We ran r²SCAN on the silicon(100)/Pd2Ge interface and found that its interface energy is 0.56 J/m2.
When the germanium(110)/ZrNi3 interface is calculated with r²SCAN, the interface energy is 0.71 J/m2.